Simulation summary

- bare copper(111), reaction [C2H2N3]* + HfCp(NMe2)3 → NMe2* + [C2H2N3]Hf(C5H5)(NMe2)2* (HfCp(NMe2)3 = (cyclopentadienyl)tris(dimethylamido)hafnium) at a full inhibitor layer of 1,2,4-triazole (bound by triazole → C2H2N3* + ½ H2; 5.4 per nm²), 1.48 nm² cell, gas at 10 Pa: transition-state theory on r2SCAN+rVV10 (remark: not checked against measurements; a structure isn't fully relaxed; from a constrained structure, not a true saddle; the final products' energy is unknown; with estimated vibrations) log₁₀ of the net reaction rate per surface site (s⁻¹) at 150 °C, side reactions ignored -25.4, log₁₀ of the net reaction rate per surface site (s⁻¹) at 250 °C, side reactions ignored -20.2, log₁₀ of the net reaction rate per surface site (s⁻¹) at 350 °C, side reactions ignored -17.4
- amorphous Al2O3 surface bearing 7.2 OH groups per nm², reaction [CHO2]* + MoCl5 → Cl* + [CHO2]MoCl4* at a full inhibitor layer of HCOOH (bound by HCOOH + OH* → CHO2* + H2O; 4.5 per nm²), 1.11 nm² cell, gas at 10 Pa: transition-state theory on HSE06-D3(BJ)//r2SCAN+rVV10 (remark: not checked against measurements; an unconfirmed saddle; in the adsorbed product the ligand only bridges to the surface; one patch of a glass that a learned potential made; the product can fall back, so it assumes a further step that takes 1 s; the slab has a lower form; with estimated vibrations) log₁₀ of the net reaction rate per surface site (s⁻¹) at 250 °C, side reactions ignored -9.0, log₁₀ of the net reaction rate per surface site (s⁻¹) at 400 °C, side reactions ignored -10.2, log₁₀ of the net reaction rate per surface site (s⁻¹) at 550 °C, side reactions ignored -10.9
- amorphous HfO2 surface bearing 6.7 OH groups per nm², reaction O-[C6H11]* + MoO2Cl2 → O-MoOCl2(O[C6H11])* at a full inhibitor layer of 3-hexyne (bound by hexyne + H* → C6H11*; 2.5 per nm²), 1.19 nm² cell, gas at 10 Pa: transition-state theory on r2SCAN+rVV10 (remark: not checked against measurements; from a constrained structure, not a true saddle; one patch of a glass that a learned potential made; with estimated vibrations) log₁₀ of the net reaction rate per surface site (s⁻¹) at 250 °C, side reactions ignored -9.7, log₁₀ of the net reaction rate per surface site (s⁻¹) at 400 °C, side reactions ignored -7.7, log₁₀ of the net reaction rate per surface site (s⁻¹) at 550 °C, side reactions ignored -6.8
- amorphous SiO2 surface bearing 4.1 OH groups per nm², reaction O-H* + Ru(EtCp)(NC4H4) → O-Ru(EtCp)* + pyrrole (Ru(EtCp)(NC4H4) = (ethylcyclopentadienyl)(pyrrolyl)ruthenium) at a full inhibitor layer of acetic acid (bound by AcOH + OH* → C2H3O2* + H2O; 3.4 per nm²), less one molecule per cell,, 1.45 nm² cell, gas at 10 Pa: transition-state theory on optB88-vdW//r2SCAN+rVV10 (remark: not checked against measurements; one patch of a glass that a learned potential made; the slab has a lower form; with estimated vibrations) log₁₀ of the net reaction rate per surface site (s⁻¹) at 150 °C, side reactions ignored -2.9, log₁₀ of the net reaction rate per surface site (s⁻¹) at 250 °C, side reactions ignored -2.2, log₁₀ of the net reaction rate per surface site (s⁻¹) at 350 °C, side reactions ignored -2.2
- bare ruthenium(0001), reaction Ru(tmm)(CO)3 → Ru(tmm)(CO)2* + CO* (Ru(tmm)(CO)3 = tricarbonyl(trimethylenemethane)ruthenium) at a full inhibitor layer of aniline (bound by aniline → C6H6N* + ½ H2; 1.9 per nm²), less one molecule per cell,, 1.57 nm² cell, gas at 10 Pa: transition-state theory on r2SCAN+rVV10 (remark: not checked against measurements; the product can fall back, so it assumes a further step that takes 1 s; with estimated vibrations) log₁₀ of the net reaction rate per surface site (s⁻¹) at 150 °C, side reactions ignored 1.5, log₁₀ of the net reaction rate per surface site (s⁻¹) at 250 °C, side reactions ignored 1.2, log₁₀ of the net reaction rate per surface site (s⁻¹) at 350 °C, side reactions ignored 1.0
- amorphous Ta2O5 with 4.7 OH per nm², reaction O-H* + Ru(PhEt)(Et-chd) → O-Ru(PhEt)(Et-chd·H)* (Ru(PhEt)(Et-chd) = (1-ethyl-1,4-cyclohexadiene)(ethylbenzene)ruthenium), 1.27 nm² cell, gas at 10 Pa: transition-state theory on rev-vdW-DF2//r2SCAN+rVV10 (remark: this method missed its lab check on sticking probabilities; a lower path may exist; a structure isn't fully relaxed; one patch of a glass that a learned potential made; the path runs on past a lower product; the product can fall back, so it assumes a further step that takes 1 s; the slab has a lower form; with estimated vibrations) log₁₀ of the net reaction rate per surface site (s⁻¹) at 150 °C, side reactions ignored -9.1, log₁₀ of the net reaction rate per surface site (s⁻¹) at 250 °C, side reactions ignored -10.4, log₁₀ of the net reaction rate per surface site (s⁻¹) at 350 °C, side reactions ignored -11.2, log₁₀ of the net reaction rate per surface site (s⁻¹) at 450 °C, side reactions ignored -11.9
- bare molybdenum(110), reaction Si(OH)(OtBu)3 → Si(OtBu)3* + OH* (Si(OH)(OtBu)3 = tris(tert-butoxy)(hydroxy)silane), 1.12 nm² cell, gas at 10 Pa: transition-state theory on r2SCAN+rVV10 (remark: this method missed its lab check on sticking probabilities; crowded by its periodic images; the adsorbed molecule has a nearly broken bond; the product can fall back, so it assumes a further step that takes 1 s) log₁₀ of the net reaction rate per surface site (s⁻¹) at 150 °C, side reactions ignored 4.2, log₁₀ of the net reaction rate per surface site (s⁻¹) at 250 °C, side reactions ignored 4.2, log₁₀ of the net reaction rate per surface site (s⁻¹) at 350 °C, side reactions ignored 4.1, log₁₀ of the net reaction rate per surface site (s⁻¹) at 450 °C, side reactions ignored 3.0
- bare tungsten(110), reaction AlCl3 → AlCl2* + Cl* at a full inhibitor layer of (dimethylamino)trimethylsilane (bound by SiMe3(NMe2) → SiC5H14N* + ½ H2; 2.0 per nm²), 1.48 nm² cell, gas at 10 Pa: transition-state theory on r2SCAN+rVV10 (remark: not checked against measurements; from a constrained structure, not a true saddle; other bonds change too; the inhibitors move aside, over an unknown barrier; the top may be a constrained point on the way into the layer; with estimated vibrations) log₁₀ of the net reaction rate per surface site (s⁻¹) at 150 °C, side reactions ignored 3.4, log₁₀ of the net reaction rate per surface site (s⁻¹) at 250 °C, side reactions ignored 4.2, log₁₀ of the net reaction rate per surface site (s⁻¹) at 350 °C, side reactions ignored 4.1
- amorphous MoO3 with 4.1 × 10¹⁴ OH/cm² (model of Mo native oxide), reaction O-H* + MoO2Cl2 → O-MoO2Cl* + HCl at a full inhibitor layer of butanethiol (bound by BuSH + OH* → C4H9S* + H2O; 4.1 per nm²), less one molecule per cell,, 1.46 nm² cell, gas at 10 Pa: transition-state theory on rev-vdW-DF2//r2SCAN+rVV10 (remark: not checked against measurements; one patch of a glass that a learned potential made; with estimated vibrations) log₁₀ of the net reaction rate per surface site (s⁻¹) at 250 °C, side reactions ignored -0.6, log₁₀ of the net reaction rate per surface site (s⁻¹) at 400 °C, side reactions ignored -0.5, log₁₀ of the net reaction rate per surface site (s⁻¹) at 550 °C, side reactions ignored -0.4
- amorphous Si3N4 surface with 4.3 NH2 nm⁻² and 4.3 NH nm⁻², reaction Ru(tmm)(CO)3 → RuC7H6O3(NH2)* (in which the surface's Si-N bond parts, with what it took from the surface in brackets; Ru(tmm)(CO)3 = tricarbonyl(trimethylenemethane)ruthenium), 1.16 nm² cell, gas at 10 Pa: transition-state theory on r2SCAN+rVV10 (remark: this method missed its lab check on sticking probabilities; its edge-sharing tetrahedra may be unusually reactive; one patch of a glass that a learned potential made; the product can fall back, so it assumes a further step that takes 1 s; the slab has a lower form; with estimated vibrations) log₁₀ of the net reaction rate per surface site (s⁻¹) at 150 °C, side reactions ignored -14.7, log₁₀ of the net reaction rate per surface site (s⁻¹) at 250 °C, side reactions ignored -12.4, log₁₀ of the net reaction rate per surface site (s⁻¹) at 350 °C, side reactions ignored -11.0, log₁₀ of the net reaction rate per surface site (s⁻¹) at 450 °C, side reactions ignored -11.4
- a-TiO2 (OH coverage 4.1 nm⁻²) after O-H(surf) + Ru(PhEt)(Et-chd)(g) → O-Ru(PhEt)(Et-chd·H)(surf), reaction Ru(PhEt)(Et-chd·H)* + H2 → Ru(Et-chd·H)(H2)* + PhEt (with the co-reactant's H-H bond parted), 1.46 nm² cell, gas at 10 Pa: transition-state theory on rev-vdW-DF2//r2SCAN+rVV10 (remark: not checked against measurements; a lower path may exist; from a constrained structure, not a true saddle; one patch of a glass that a learned potential made; the precursor's own reaction is doubtful; with estimated vibrations) log₁₀ of the net reaction rate per surface site (s⁻¹) at 150 °C, side reactions ignored -3.2, log₁₀ of the net reaction rate per surface site (s⁻¹) at 250 °C, side reactions ignored -1.6, log₁₀ of the net reaction rate per surface site (s⁻¹) at 350 °C, side reactions ignored -0.7, log₁₀ of the net reaction rate per surface site (s⁻¹) at 450 °C, side reactions ignored 0.0
- bare Si0.5Ge0.5(100), with buckled dimers (p(2×2)), reaction B2H6 → B2H5* + H*, 1.22 nm² cell, gas at 10 Pa: transition-state theory on r2SCAN+rVV10 (remark: this method missed its lab check on sticking probabilities; a by-product's leaving isn't counted; a lower path may exist; one random arrangement of the alloy; other bonds change too; the product can fall back, so it assumes a further step that takes 1 s) log₁₀ of the net reaction rate per surface site (s⁻¹) at 150 °C, side reactions ignored 3.7, log₁₀ of the net reaction rate per surface site (s⁻¹) at 250 °C, side reactions ignored 1.8, log₁₀ of the net reaction rate per surface site (s⁻¹) at 350 °C, side reactions ignored -0.2, log₁₀ of the net reaction rate per surface site (s⁻¹) at 450 °C, side reactions ignored -1.7
- H/O/TiN(111) with a full O layer on the next-layer N sites and an H:O ratio of 1:3, H sitting on O, reaction O-H* + MoF6 → O-MoF5* + HF, 0.93 nm² cell, gas at 10 Pa: transition-state theory on rev-vdW-DF2//r2SCAN+rVV10 (remark: this method missed its lab check on sticking probabilities; includes a rearrangement of the surface) log₁₀ of the net reaction rate per surface site (s⁻¹) at 150 °C, side reactions ignored 0.7, log₁₀ of the net reaction rate per surface site (s⁻¹) at 250 °C, side reactions ignored 2.7, log₁₀ of the net reaction rate per surface site (s⁻¹) at 350 °C, side reactions ignored 2.8, log₁₀ of the net reaction rate per surface site (s⁻¹) at 450 °C, side reactions ignored 2.4
- clean RuO2(110) surface, reaction aniline → C6H6N* + H* (by C-H scission), 1.18 nm² cell, gas at 10 Pa: transition-state theory on optB88-vdW//r2SCAN+rVV10 (remark: r2SCAN+rVV10 missed its lab check on sticking probabilities; its electronic state is in doubt; r2SCAN+rVV10's magnetism here may be an artefact; the product can fall back, so it assumes a further step that takes 1 s; with estimated vibrations) log₁₀ of the net reaction rate per surface site (s⁻¹) at 150 °C, side reactions ignored -0.6, log₁₀ of the net reaction rate per surface site (s⁻¹) at 250 °C, side reactions ignored -0.4, log₁₀ of the net reaction rate per surface site (s⁻¹) at 350 °C, side reactions ignored -0.3, log₁₀ of the net reaction rate per surface site (s⁻¹) at 450 °C, side reactions ignored -0.2
- Si(100)-(2×1):NH2,H (one pair per dimer, NH2 confined to one side of the dimer row), reaction NH2* + BuSH → SBu* + NH3 (BuSH = butanethiol), 1.18 nm² cell, gas at 10 Pa: transition-state theory on optB88-vdW//r2SCAN+rVV10 (remark: r2SCAN+rVV10 missed its lab check on sticking probabilities) log₁₀ of the net reaction rate per surface site (s⁻¹) at 150 °C, side reactions ignored -2.1, log₁₀ of the net reaction rate per surface site (s⁻¹) at 250 °C, side reactions ignored -2.1, log₁₀ of the net reaction rate per surface site (s⁻¹) at 350 °C, side reactions ignored -2.1, log₁₀ of the net reaction rate per surface site (s⁻¹) at 450 °C, side reactions ignored -2.1
- hydroxylated m-ZrO2(-111), bridging OH coverage 4.5 nm⁻², reaction Ru(tmm)(CO)3 → Ru(tmm)(CO)2* + CO (Ru(tmm)(CO)3 = tricarbonyl(trimethylenemethane)ruthenium) at a full inhibitor layer of aniline (bound by aniline + OH* → C6H6N* + H2O; 2.3 per nm²), 1.33 nm² cell, gas at 10 Pa: transition-state theory on r2SCAN+rVV10 (remark: not checked against measurements; other bonds change too; with estimated vibrations) log₁₀ of the net reaction rate per surface site (s⁻¹) at 150 °C, side reactions ignored -16.9, log₁₀ of the net reaction rate per surface site (s⁻¹) at 250 °C, side reactions ignored -13.8, log₁₀ of the net reaction rate per surface site (s⁻¹) at 350 °C, side reactions ignored -11.7